ZrHf2Ge2 (P4/mbm), (201) face by r2SCAN meta-GGA → γ_surf 1.88 J/m²
Nb6GaSn (Pm-3), (211) surface by r2SCAN meta-GGA → γ_surf 1.95 J/m²
PtTi3 (Pm-3n), (221) face by r2SCAN meta-GGA → γ_surf 2.27 J/m²
Fe2GeSi (P4/mmm), (103) surface, no spin by r2SCAN meta-GGA → γ_surf 1.61 J/m²